Computed values

[r2SCAN meta-GGA] Y₄ZnGa₃ (Pmm2, orthorhombic): 4d orbital population per Y atom (occupied states) = 2.0, occupied Y 4d band centre relative to E_F = -1.47 eV, 3d orbital population per Zn atom (occupied states) = 9.9, occupied Zn 3d band centre relative to E_F = -7.06 eV, 4s orbital population per Ga atom (occupied states) = 1.1, occupied Ga 4s band centre relative to E_F = -6.17 eV
[r2SCAN meta-GGA] ScAuZn₄ (P6/mmm, hexagonal): 3d orbital population per Sc atom (occupied states) = 2.4, occupied Sc 3d band centre relative to E_F = -1.96 eV, 5d orbital population per Au atom (occupied states) = 9.7, occupied Au 5d band centre relative to E_F = -5.14 eV, 3d orbital population per Zn atom (occupied states) = 10, occupied Zn 3d band centre relative to E_F = -7.71 eV
[r2SCAN+U] KCu(HSeO₃)₂Br (P2/c, monoclinic): 3p orbital population per K atom (occupied states) = 6.0, mean energy of the filled potassium 3p states measured from the valence band edge = -11.58 eV, 3d orbital population per Cu atom (occupied states) = 9.2, mean energy of the filled copper 3d states measured from the valence band edge = -3.62 eV, 1s orbital population per H atom (occupied states) = 0.3, mean energy of the filled hydrogen 1s states measured from the valence band edge = -6.71 eV
[r2SCAN+U] LaCr₃Ti₄O₁₂ (Im3̄, cubic): 5d orbital population per La atom (occupied states) = 1.1, occupied La 5d band centre relative to E_F = -5.92 eV, 4f orbital population per La atom (occupied states) = 0.2, occupied La 4f band centre relative to E_F = -4.56 eV, 3d orbital population per Cr atom (occupied states) = 4.4, occupied Cr 3d band centre relative to E_F = -2.49 eV
[r2SCAN+rVV10] Ba₆RhN₂I₃ (C2/m, monoclinic): 5p orbital population per I atom (occupied states) = 5.7, mean energy of the filled iodine 5p states measured from the valence band edge = -3.22 eV
[r2SCAN meta-GGA] Ti₂GaAl₂ (P4/m, tetragonal): 3p orbital population per Al atom (occupied states) = 2.3, occupied Al 3p band centre relative to E_F = -3.32 eV
[r2SCAN meta-GGA] SrAuZn₂Al (I4mm, tetragonal): 5d orbital population per Au atom (occupied states) = 9.8, occupied Au 5d band centre relative to E_F = -4.93 eV, 3d orbital population per Zn atom (occupied states) = 10, occupied Zn 3d band centre relative to E_F = -7.45 eV, 3p orbital population per Al atom (occupied states) = 3.3, occupied Al 3p band centre relative to E_F = -2.40 eV
[r2SCAN meta-GGA] Sc₆Co₂Cu (Immm, orthorhombic): 3d orbital population per Sc atom (occupied states) = 1.9, occupied Sc 3d band centre relative to E_F = -1.41 eV, 3d orbital population per Co atom (occupied states) = 8.0, occupied Co 3d band centre relative to E_F = -1.81 eV, 3d orbital population per Cu atom (occupied states) = 9.7, occupied Cu 3d band centre relative to E_F = -3.18 eV
[r2SCAN+rVV10] Cs₃YSc₂Te₆ (C2/m, monoclinic): 5p orbital population per Te atom (occupied states) = 4.9, mean energy of the filled tellurium 5p states measured from the valence band edge = -1.86 eV
[r2SCAN meta-GGA] Ti₂Cu (I4/mmm, tetragonal): 3d orbital population per Ti atom (occupied states) = 3.0, occupied Ti 3d band centre relative to E_F = -1.46 eV, 3d orbital population per Cu atom (occupied states) = 9.7, occupied Cu 3d band centre relative to E_F = -3.55 eV
[r2SCAN meta-GGA] CaScPd₂Al₄ (Amm2, orthorhombic): 3d orbital population per Sc atom (occupied states) = 1.7, occupied Sc 3d band centre relative to E_F = -1.86 eV, 4d orbital population per Pd atom (occupied states) = 9.3, occupied Pd 4d band centre relative to E_F = -4.01 eV, 3p orbital population per Al atom (occupied states) = 2.4, occupied Al 3p band centre relative to E_F = -2.83 eV
[r2SCAN meta-GGA] MnNi₂Pd (P4/mmm, tetragonal): 3d orbital population per Mn atom (occupied states) = 5.6, occupied Mn 3d band centre relative to E_F = -2.55 eV, 3d orbital population per Ni atom (occupied states) = 8.8, occupied Ni 3d band centre relative to E_F = -1.86 eV, 4d orbital population per Pd atom (occupied states) = 9.3, occupied Pd 4d band centre relative to E_F = -3.54 eV
[r2SCAN meta-GGA] BaAu₄As₃ (P4/mmm, tetragonal): 5p orbital population per Ba atom (occupied states) = 6.0, occupied Ba 5p band centre relative to E_F = -13.74 eV, 5d orbital population per Au atom (occupied states) = 9.7, occupied Au 5d band centre relative to E_F = -4.56 eV, 4s orbital population per As atom (occupied states) = 1.8, occupied As 4s band centre relative to E_F = -11.33 eV
[r2SCAN+rVV10] ZrTeS₄ (Pmn2₁, orthorhombic): 4d orbital population per Zr atom (occupied states) = 2.6, 5s orbital population per Te atom (occupied states) = 1.9, mean energy of the filled tellurium 5s states measured from the valence band edge = -11.36 eV, 5p orbital population per Te atom (occupied states) = 2.9, 3p orbital population per S atom (occupied states) = 4.6, mean energy of the filled sulfur 3p states measured from the valence band edge = -2.63 eV
[r2SCAN+rVV10] C₁₇H₁₇ClN₂O₂ (Pc, monoclinic): 2p orbital population per C atom (occupied states) = 2.8, mean energy of the filled carbon 2p states measured from the valence band edge = -5.17 eV, 1s orbital population per H atom (occupied states) = 0.7, mean energy of the filled hydrogen 1s states measured from the valence band edge = -5.73 eV, 2p orbital population per O atom (occupied states) = 4.4, mean energy of the filled oxygen 2p states measured from the valence band edge = -4.89 eV
[r2SCAN+U] CeMo₃(BO₃)₄ (R32, rhombohedral): 2p orbital population per B atom (occupied states) = 1.0, mean energy of the filled boron 2p states measured from the valence band edge = -6.59 eV, 2p orbital population per O atom (occupied states) = 4.9, mean energy of the filled oxygen 2p states measured from the valence band edge = -4.97 eV